Simulation summary

## CuSiO3 [P2_1/m], Hf(Cu), 1 in 6
r²SCAN+rVV10 results
remark: not the ground state
net spin moment of the cell: 3 μB
largest spin moment on one atom: 0.561 μB

## Zn5Hg2S4Se3 [Cm], Hg(S)⁰ (site 1 of 4), 42-atom cell
r²SCAN results
mean outward shift of the defect site's first shell of neighbours: 0.236 Å
largest shift of a host atom: 0.310 Å

## Hf3ZrO [P1], P substituting for O (next to 5 Hf and 1 Zr), 1 in 6
HSE results
density of states within about 0.4 eV of the Fermi level: 0.443 states/eV per atom

## Ga5In3P5As3 [Pmm2], V(P)⁰ (site 1 of 5), 32-atom cell
r²SCAN+D3(BJ) results
calculated gap between filled and empty levels: 0.000 eV

## rock salt InAs, S(As), 1 in 16
GGA-PBEsol results
remark: doubtful
density of states within about 0.4 eV of the Fermi level: 0.508 states/eV per atom

## FePt4Pd [P4/mmm]
MACE-MPA-0 (machine-learned potential) results
formation energy: -0.13 eV per atom

## AlFe5 [C2/m], Pt(Fe) (next to 8 Fe), 1 in 20
r²SCAN+rVV10 results
remark: doubtful: it includes the strain energy of another functional's geometry
substitution energy: -0.52 eV

## SnPdLa [Pnma]
GGA-PBEsol results
formation energy: -0.94 eV per atom

## HgEu (110) surface [Pm-3m], 5.4 Å film
r²SCAN results
spin polarisation near the Fermi level: 22.93 %
largest spin moment on one atom: 7.035 μB

## BaCuSi [P4/nmm], (100) surface, 8.3 Å film
r²SCAN+SOC results
calculated band gap: 0.00 eV

## AlCoIrTi [F-43m], Pt(Ir), 1 in 8
PET-OMat-S (machine-learned potential) results
substitution energy: 0.09 eV

## Ni5FeMnCr [Immm]
SOGGA results
remark: doubtful
calculated band gap: 0.00 eV

## Mn4Ga4Al3In [Imm2]
GGA-PBEsol results
density of states within about 0.4 eV of the Fermi level: 0.567 states/eV per atom
spin polarisation near the Fermi level: -3.57 %
shear modulus (Hill average): 71.06 GPa
Young's modulus (Hill average): 174.8 GPa
highest zone-centre vibration of the computed cell: 392.1 cm⁻¹
largest spin moment on one atom: 1.527 μB

## TaSc2B2 [C2/c]
r²SCAN results
volume: 16.3 Å³ per atom

## Ag3FeC6N6 [P-31m], P(C), 1 in 12
PBEsol+DMFT results
largest lasting moment of a d shell in the paramagnet: 0.895 μB
largest instantaneous moment of a d shell: 1.642 μB

## Zr2VN2 [C2/m]
GGA-PBEsol results
remark: without LO-TO splitting
highest zone-center phonon frequency: 643 cm⁻¹

## ordered In0.6Al0.4As [C2/m], V(Al)⁰, 30-atom cell
BEEF-vdW results
density of states within about 0.4 eV of the Fermi level: 0.510 states/eV per atom

## Cu2GeSSe2 [Cmc2_1]
HSE results
volume: 20.7 Å³ per atom

## infinite-layer NiLaO2
vdW-DF-C09 results
density of states within about 0.4 eV of the Fermi level: 0.347 states/eV per atom
largest spin moment on one atom: 0.000 μB

## BiCuSr [P-6m2], Sb(Bi), 1 in 8
PBEsol+SOC results
density of states within about 0.4 eV of the Fermi level: 0.300 states/eV per atom

## InTi2S [R-3m], Hf(Ti), 1 in 14
GGA-PBEsol results
substitution energy: 0.20 eV

## GaTa5B2 [Fmmm], V(Ga)⁰, 32-atom cell
BEEF-vdW results
density of states within about 0.4 eV of the Fermi level: 0.595 states/eV per atom

## Zn4Hg2S3Se3 [P1], S(i)⁰, 24-atom cell, from the pure elements
r²SCAN results
formation energy: 1.60 eV

## ZrW2MoN2 [P4mm], (110) surface, 4.3 Å film
r²SCAN+rVV10 results
surface energy: 2.15 J/m²